Computed values

When one Sr atom on suspended single-layer 1H-TaS2 with one O substituting for S on the upper side is calculated with rev-vdW-DF2 (remark: not checked against measurements), the ΔE‡ for downward passage through the sheet, relative to the landing site on the upper face is 4.21 eV and the activation energy for passing through the sheet from below, starting from the landing site is 3.66 eV.